When a surface Cu atom (bonded to H and 9 Cu, and to Al of the adsorbate; 0.1 Å above the adsorbate-free surface's top heavy atom; one of 2 alike) beside reacted AlH3(NMe3) (split into C3H11AlN (on Cu) and H (on Cu)) on clean Cu(111) (coverage 1.14 per nm²) is calculated with r2SCAN+rVV10 (remark: other products may be lower), the bond length Cu-H is 1.63 Å, the shortest bond length Cu-Cu is 2.48 Å, the longest bond length Cu-Cu is 2.61 Å and the bond length Cu-Al (to the adsorbate) is 2.44 Å.